Cr3Fe3Sn2 (P-6m2), uniaxial [0001] strain of -1%; PET-OMat-S (machine-learned potential); energy relative to the unstrained cell 1.046 meV/atom; uniaxial stress, positive in tension -2.396 GPa
wurtzite GaSb (P63mc), +1% biaxial strain in the (0001) plane, other dimensions held; vdW-DF-C09; energy relative to the unstrained cell 2.284 meV/atom; mean in-plane stress, positive in tension 1.206 GPa
zinc-blende aluminum phosphide (F-43m), +1% biaxial strain parallel to (110); GFN1-xTB (tight binding); energy relative to the unstrained cell 1.817 meV/atom; mean in-plane stress, positive in tension 1.335 GPa
InCu3O2 (P2), +1.2% biaxial strain in the (001) plane; PET-MAD-S 1.6 (machine-learned potential); energy relative to the unstrained cell 0.606 meV/atom; mean in-plane stress, positive in tension 0.491 GPa
LuYO3 (P3m1), uniaxial [11-20] strain of +0.5%; PBEsol; energy relative to the unstrained cell 0.069 meV/atom; uniaxial stress, positive in tension 0.351 GPa
MnFePtNi (Pmmm), [100]–[010] shear strain: +2.25%; SevenNet-l3i5 (machine-learned potential); energy relative to the unstrained cell 1.186 meV/atom; shear stress 1.339 GPa
ordered Ba0.5Ca0.5FCl (P4mm), ε = +1.6% along [001], all other strain components zero; LDA; energy relative to the unstrained cell 0.928 meV/atom; uniaxial stress, positive in tension 1.347 GPa
ZrSn3S8 (R-3m), uniaxial [0001] strain of +0.8%; PBE; energy relative to the unstrained cell 0.336 meV/atom; uniaxial stress, positive in tension 0.548 GPa; hole mass (harmonic mean over directions) 1.011 m_e
ZrPtS4 (P2/m), +1.5% biaxial strain in the (100) plane; PET-OMAD-S+D3(BJ) (machine-learned potential); energy relative to the unstrained cell 3.575 meV/atom; mean in-plane stress, positive in tension 1.999 GPa
Au2In3Sb (R3m), -0.75% biaxial strain parallel to (0001); PBE (remark: doubtful); energy relative to the unstrained cell 0.556 meV/atom
Pb2SnTiO6 (Pmm2), [100]–[010] shear strain: +6.75%; PBE; energy relative to the unstrained cell 16.43 meV/atom; shear stress 5.245 GPa
Si5CGe4 (Imm2), +1.5% (001) biaxial strain, out-of-plane dimension fixed; PBEsol; energy relative to the unstrained cell 5.437 meV/atom; mean in-plane stress, positive in tension 3.012 GPa